[transition-state theory on r2SCAN+rVV10] clean Ir(111), etch step CH3Cl(g) → CH3 (on 1 Ir) + Cl (on 3 Ir) (CH3Cl breaking its C-Cl bond), 1.02 nm² supercell (remark: not checked against measurements; a lower path may exist): log10 of the rate of crossing the barrier in s⁻¹ (from the gas at 1 Torr, per free site, 250 °C) = -2.9, log10 of the rate of crossing the barrier in s⁻¹ (from the gas at 1 Torr, per free site, 600 °C) = -0.4, log10 of the rate constant of crossing the barrier in s⁻¹ (from the adsorbed state, 25 °C) = -7.0, log10 of the rate constant of crossing the barrier in s⁻¹ (from the adsorbed state, 250 °C) = 1.6, log10 of the rate constant of crossing the barrier in s⁻¹ (from the adsorbed state, 600 °C) = 6.3
[transition-state theory on RPBE//r2SCAN+rVV10] fluorinated anatase TiO2(101), with 5.2 terminal F and 5.2 bridging F per nm², etch step *TiF + HF(g) → *TiF-F + H (on 1 O), where F is shared with Ti (HF splitting its H-F bond), at a site with one Ti that starts bonded to O at 1.86, O at 1.93, O at 1.93, O at 1.96, O at 2.00 and F at 1.98 Å, 1.16 nm² cell (remark: not checked against measurements): log10 of the rate of crossing the barrier in s⁻¹ (from the gas at 1 Torr, per free site, 25 °C) = -33.3, log10 of the rate of crossing the barrier in s⁻¹ (from the gas at 1 Torr, per free site, 250 °C) = -18.0, log10 of the rate of crossing the barrier in s⁻¹ (from the gas at 1 Torr, per free site, 600 °C) = -9.9